AuAgC4N4 [P2/c], Se substituting for N (site 2 of 2), 1 in 16 by AM05 -> total spin magnetic moment of the cell 1 Bohr magnetons, maximum atom-resolved spin moment 0.220 Bohr magnetons
ilmenite-type ZnGeO3, zinc-site chromium, 1/8 substitution by mTASK -> total spin magnetic moment of the cell 3.995 Bohr magnetons, maximum atom-resolved spin moment 3.854 Bohr magnetons
AgCd2AlTe4 [I-42m], aluminum-site cobalt, 1/4 substitution by DFT-PBEsol -> total spin magnetic moment of the cell 2 Bohr magnetons, maximum atom-resolved spin moment 1.634 Bohr magnetons
Al6C3N2 [R-3m], carbon-site phosphorus (4-fold site), 1/12 substitution by PBEsol+D3(BJ) (remark: doubtful) -> total spin magnetic moment of the cell 0.003 Bohr magnetons, maximum atom-resolved spin moment 0.000 Bohr magnetons
RbBr4 [P1], rubidium-site barium (9-fold site), 1/6 substitution by DFT-PBEsol -> total spin magnetic moment of the cell 1 Bohr magnetons, maximum atom-resolved spin moment 0.221 Bohr magnetons
Bi3SbS3Te3 [Cm], neutral interstitial copper, calculated in a cell of 30 atoms by DFT (LDA) (remark: doubtful) -> total spin magnetic moment of the cell 0.011 Bohr magnetons, maximum atom-resolved spin moment 0.001 Bohr magnetons
In2Ga2P3As [P3m1], neutral antisite indium on the phosphorus sublattice (site 5 of 6), calculated in a cell of 48 atoms by DFT (r2SCAN) (remark: doubtful) -> total spin magnetic moment of the cell 0.218 Bohr magnetons, maximum atom-resolved spin moment 0.029 Bohr magnetons
Ge3N4 [I4_1/amd], germanium-site iron (4-fold site), 1/12 substitution by DFT-PBEsol -> total spin magnetic moment of the cell 4.001 Bohr magnetons, maximum atom-resolved spin moment 3.097 Bohr magnetons
Pb4Hf3TiO12 [Pm], Al substituting for Pb (site 2 of 3), 12.5% Al by GAM -> total spin magnetic moment of the cell 1.002 Bohr magnetons, maximum atom-resolved spin moment 0.785 Bohr magnetons
In7GaSe6S2 [P3m1], indium-site lead (site 2 of 7), 1/21 substitution by r2SCAN+D3(BJ) -> total spin magnetic moment of the cell 1 Bohr magnetons, maximum atom-resolved spin moment 0.127 Bohr magnetons
GaSe [P-6m2], Hf substituting for Ga (site 1 of 2), 1 in 16 by r2SCAN+D3(BJ)-ATM -> total spin magnetic moment of the cell 1 Bohr magnetons, maximum atom-resolved spin moment 0.335 Bohr magnetons
Mg2Zn6S5Se3 [P3m1], zinc-site gallium (site 3 of 6), 1/18 substitution by r2SCAN+D3(BJ) (remark: doubtful: the moment doesn't fit the electron count, so bands are partly filled on this k-mesh) -> total spin magnetic moment of the cell 0.875 Bohr magnetons, maximum atom-resolved spin moment 0.243 Bohr magnetons